Computed values

Formula  System  Functional  Remark  Result
sublimation Zn4(C2H7N2)4(Et)4(s) → Zn4(C2H7N2)4(Et)4(g) (C2H7N2 has SMILES CN(C)[NH-])  crystal of discrete molecules packed in P21/c, 4 f.u. in the primitive cell  PBE0-D4//rev-vdW-DF2  the same calculation in rev-vdW-DF2 missed its lab check on differences between like compounds  electronic sublimation energy (no vibrational corrections) 140.0 kJ mol⁻¹; sublimation enthalpy at 298 K from the static energy with a −2RT correction 135.1 kJ mol⁻¹; dispersion component (D4) of the static energy of sublimation 146.5 kJ mol⁻¹
solid Ga(C3H9As)Br3 (C3H9As has SMILES C[As](C)C)  crystal of discrete molecules packed in P21/m, 2 f.u. in the primitive cell  PBE0-D4//rev-vdW-DF2  the same calculation in rev-vdW-DF2 missed its lab check on differences between like compounds  electronic sublimation energy (no vibrational corrections) 121.8 kJ mol⁻¹; heat of sublimation at 298 K 117.5 kJ mol⁻¹; dispersion component (D4) of the static energy of sublimation 96.3 kJ mol⁻¹
solid Nb(C7H7)(C5H4Me) (C7H7 has SMILES C1=CC=C[CH-]C=C1)  hypothetical P21/c molecular crystal with 4 formula units in the primitive cell, packing taken from the Ta analog  r2SCAN+rVV10//rev-vdW-DF2  the same calculation in rev-vdW-DF2 missed its lab check on differences between like compounds  electronic sublimation energy (no vibrational corrections) 108.8 kJ mol⁻¹; sublimation enthalpy at 298 K from the static energy with a −2RT correction 103.9 kJ mol⁻¹
solid In(C10H18NO2)2Cl (C10H18NO2 has SMILES CCOCCCN=C(C)C=C(C)[O-])  hypothetical P21/c molecular crystal with 4 formula units in the primitive cell, packing taken from the Ga analog  PBE0-D4//rev-vdW-DF2  the same calculation in rev-vdW-DF2 missed its lab check on differences between like compounds  electronic sublimation energy (no vibrational corrections) 157.0 kJ mol⁻¹; sublimation enthalpy at 298 K from the static energy with a −2RT correction 152.0 kJ mol⁻¹; dispersion component (D4) of the static energy of sublimation 175.4 kJ mol⁻¹
sublimation Cu4(hmds)4(s) → Cu4(hmds)4(g)  crystal of discrete molecules packed in P2/c, 2 f.u. in the primitive cell  rev-vdW-DF2  this method missed its lab check on differences between like compounds; this functional's sublimation energies depend on the pseudopotentials  electronic sublimation energy (no vibrational corrections) 185.1 kJ mol⁻¹; sublimation enthalpy at 298 K from the static energy with a −2RT correction 180.2 kJ mol⁻¹; static sublimation energy without molecular relaxation 191.4 kJ mol⁻¹; intramolecular energy change on going from the crystal conformation to the relaxed gas-phase conformation -6.3 kJ mol⁻¹
solid Zn(tBu)2  molecular solid, space group: Pnma, formula units per primitive cell: 4  r2SCAN-D4//rev-vdW-DF2  the same calculation in rev-vdW-DF2 missed its lab check on differences between like compounds  electronic sublimation energy (no vibrational corrections) 72.1 kJ mol⁻¹; heat of sublimation at 298 K 67.8 kJ mol⁻¹; dispersion component (D4) of the static energy of sublimation 43.9 kJ mol⁻¹
solid In2(tmeda)(Me)6  hypothetical P21/c molecular crystal with 2 formula units in the primitive cell, packing taken from the Ga analog  r2SCAN+rVV10//rev-vdW-DF2  the same calculation in rev-vdW-DF2 missed its lab check on differences between like compounds; the real compound may be bridged, and far less volatile  electronic sublimation energy (no vibrational corrections) 129.0 kJ mol⁻¹; heat of sublimation at 298 K 122.3 kJ mol⁻¹
solid Ga(dmap)2Cl  crystal of discrete molecules packed in P-1, 2 f.u. in the primitive cell  PBE0-D4//rev-vdW-DF2  the same calculation in rev-vdW-DF2 missed its lab check on differences between like compounds  electronic sublimation energy (no vibrational corrections) 102.8 kJ mol⁻¹; heat of sublimation at 298 K 98.3 kJ mol⁻¹; dispersion component (D4) of the static energy of sublimation 102.9 kJ mol⁻¹
solid Rh(C6H4F3)(PMe3)(C2H4) (C6H4F3 has SMILES FC(F)(F)[c-]1cccc1)  molecular crystal, space group Pbca, Z = 8  r2SCAN+rVV10//rev-vdW-DF2  the same calculation in rev-vdW-DF2 missed its lab check on differences between like compounds  electronic sublimation energy (no vibrational corrections) 114.9 kJ mol⁻¹; sublimation enthalpy at 298 K from the static energy with a −2RT correction 110.0 kJ mol⁻¹
solid Ga(C3H9As)I3 (C3H9As has SMILES C[As](C)C)  molecular crystal, space group P-1  rev-vdW-DF2  this method missed its lab check on differences between like compounds; this functional's sublimation energies depend on the pseudopotentials  electronic sublimation energy (no vibrational corrections) 113.2 kJ mol⁻¹; heat of sublimation at 298 K 108.8 kJ mol⁻¹; static sublimation energy without molecular relaxation 132.4 kJ mol⁻¹; intramolecular energy change on going from the crystal conformation to the relaxed gas-phase conformation -19.2 kJ mol⁻¹
solid Ru(C5Me5)(C6H5BN) (C6H5BN has SMILES N#CB1C=CC=C[CH-]1)  crystal of discrete molecules packed in P21/c, 4 f.u. in the primitive cell  PBE0-D4//rev-vdW-DF2  the same calculation in rev-vdW-DF2 missed its lab check on differences between like compounds  electronic sublimation energy (no vibrational corrections) 115.5 kJ mol⁻¹; sublimation enthalpy at 298 K from the static energy with a −2RT correction 110.6 kJ mol⁻¹; dispersion component (D4) of the static energy of sublimation 106.3 kJ mol⁻¹
solid platinum acetylacetonate (Pt(acac)2)  1 formula unit per primitive cell of the P-1 molecular crystal  PBE0-D4//rev-vdW-DF2  the same calculation in rev-vdW-DF2 missed its lab check on differences between like compounds  electronic sublimation energy (no vibrational corrections) 121.9 kJ mol⁻¹; heat of sublimation at 298 K 116.8 kJ mol⁻¹; dispersion component (D4) of the static energy of sublimation 125.2 kJ mol⁻¹
solid form of Mg(C7H17N)(C5H5)2 containing the C7H17N moiety (SMILES CC(C)C(N)C(C)C)  crystal of discrete molecules packed in C2/c, 4 f.u. in the primitive cell  r2SCAN-D4//rev-vdW-DF2  the same calculation in rev-vdW-DF2 missed its lab check on differences between like compounds  electronic sublimation energy (no vibrational corrections) 118.6 kJ mol⁻¹; sublimation enthalpy at 298 K from the static energy with a −2RT correction 113.6 kJ mol⁻¹; dispersion component (D4) of the static energy of sublimation 68.1 kJ mol⁻¹
the sublimation 1/2 Al2(C7H17N2)2H4(s) → AlC7H19N2(g) (C7H17N2 has SMILES CN(C)CC(C)(C)C[NH-])  molecular crystal, space group P21/c, 2 formula units per primitive cell, hypothetical packing copied from the Ga analogue  r2SCAN-D4//rev-vdW-DF2  the same calculation in rev-vdW-DF2 missed its lab check on differences between like compounds  electronic sublimation energy (no vibrational corrections) 111.7 kJ mol⁻¹; sublimation enthalpy at 298 K from the static energy with a −2RT correction 106.8 kJ mol⁻¹
solid Ga(tBu)3  molecular lattice, sp. gr. P21/c, primitive-cell Z = 8, hypothetical packing borrowed from the Al congener, ordered version of a disordered structure  r2SCAN+rVV10//rev-vdW-DF2  the same calculation in rev-vdW-DF2 missed its lab check on differences between like compounds  electronic sublimation energy (no vibrational corrections) 94.0 kJ mol⁻¹; sublimation enthalpy at 298 K from the static energy with a −2RT correction 89.0 kJ mol⁻¹
solid Ga(acac)(Me)2  hypothetical P-1 molecular crystal with 2 formula units in the primitive cell, packing taken from the In analog  PBE0-D4//rev-vdW-DF2  the same calculation in rev-vdW-DF2 missed its lab check on differences between like compounds  electronic sublimation energy (no vibrational corrections) 79.0 kJ mol⁻¹; heat of sublimation at 298 K 73.2 kJ mol⁻¹; dispersion component (D4) of the static energy of sublimation 84.7 kJ mol⁻¹